DFT results

CrPd6Ga (P4/mmm) / PBEsol / DOS within ~0.4 eV of EF: 0.969 states/eV per atom / DOS spin polarization near EF: 40.87 % / highest spin magnetic moment among all atomic sites: 2.635 μB